DFT results

YCuZn [Imm2] was studied in phonons alone in r²SCAN, at 300 K, where its electron MFP at 300 K from r²SCAN equals 3.9 nm.
La2Al2I [P63/mmc] was studied in phonons alone in r²SCAN, at 300 K, where its electron MFP at 300 K from r²SCAN equals 9.3 nm.
Within phonons alone in r²SCAN, at 300 K, TiAs [P6₃/mmc] is found to have an electron MFP at 300 K from r²SCAN of 6.7 nm.
Nb₂BeBP [P-6m2] was studied in phonons alone in r²SCAN, at 300 K, where its electron MFP at 300 K from r²SCAN equals 10.4 nm.
LiMgBe₄ [F-43m] was studied in phonons alone in r²SCAN, at 300 K, where its electron MFP at 300 K from r²SCAN equals 18.7 nm.
OsRhAl₂ [I4/mmm] was studied in phonons alone in r²SCAN, at 300 K, where its electron MFP at 300 K from r²SCAN equals 31.2 nm.
Within phonons alone in r²SCAN, at 300 K, MgNi₂P₂ [I4/mmm] is found to have an electron MFP at 300 K from r²SCAN of 7.5 nm.
Within phonons alone in r²SCAN, at 300 K, Re₃Os₄N [P-6m2] is found to have an electron MFP at 300 K from r²SCAN of 4.9 nm.
Within phonons alone in r²SCAN, at 300 K, TiBH [R-3m] is found to have an electron MFP at 300 K from r²SCAN of 24.5 nm.
Within phonons alone in r²SCAN, at 300 K, Ca₂RhPdH₆ [Fm-3m] is found to have an electron MFP at 300 K from r²SCAN of 31.4 nm.
Within phonons alone in r²SCAN, at 300 K, LaBeSiH [P4/nmm] is found to have an electron MFP at 300 K from r²SCAN of 7.3 nm.
Within phonons alone in r²SCAN, at 300 K, Ca₃HgN [Pm-3m] is found to have an electron MFP at 300 K from r²SCAN of 7.8 nm.
Within phonons alone in r²SCAN, at 300 K, AuBe5-type LuCu₅ is found to have an electron MFP at 300 K from r²SCAN of 6.7 nm.
Within phonons alone in r²SCAN, at 300 K, NaCo₂As₂ [I4/mmm] is found to have an electron MFP at 300 K from r²SCAN of 6.7 nm.
Within phonons alone in r²SCAN, at 300 K, ScAlGe [Cmcm] is found to have an electron MFP at 300 K from r²SCAN of 11.3 nm.
Within phonons alone in r²SCAN, at 300 K, ScIr₂Al [Fm-3m] is found to have an electron MFP at 300 K from r²SCAN of 152.4 nm.
Within phonons alone in r²SCAN, at 300 K, HfGeAs [P4/nmm] is found to have an electron MFP at 300 K from r²SCAN of 8.6 nm.
Within phonons alone in r²SCAN, at 300 K, Ac2Al2I [R-3m] is found to have an electron MFP at 300 K from r²SCAN of 11.1 nm.
Within phonons alone in r²SCAN, at 300 K, Na₃Ir₄As₄ [I-43m] is found to have an electron MFP at 300 K from r²SCAN of 5.1 nm.
Within phonons alone in r²SCAN, at 300 K, BaLaPt2Sb2 [P-3m1] is found to have an electron MFP at 300 K from r²SCAN of 10.6 nm.
Within phonons alone in r²SCAN, at 300 K, NiAs-type PtSb [P63/mmc] is found to have an electron MFP at 300 K from r²SCAN of 6.7 nm.
Within phonons alone in r²SCAN, at 300 K, BaHg₂ [P6/mmm] is found to have an electron MFP at 300 K from r²SCAN of 4.5 nm.
Within phonons alone in r²SCAN, at 300 K, C11b Hf₂Cu is found to have an electron MFP at 300 K from r²SCAN of 7.2 nm.
Within phonons alone in r²SCAN, at 300 K, NaSn₅ [Pmmm] is found to have an electron MFP at 300 K from r²SCAN of 7.0 nm.